DFT results

Formula  Case  Method  Interlayer binding energy of the bilayer [J/m^2]
GaSe  sheet, two layers, parallel, Se over Se  rev-vdW-DF2  0.153
PbAt2  atomically thin sheet, bilayer, 180° twist, At on top of At  rVV10  0.176